First-principles data

According to r²SCAN+rVV10, IrNiCu2Ag3 (Cm) (remark: doubtful: it includes the strain energy of another functional's geometry) has a formation energy referenced to the Cm phases of IrNiCu5 and IrNiAg5 of 70.21 meV/atom.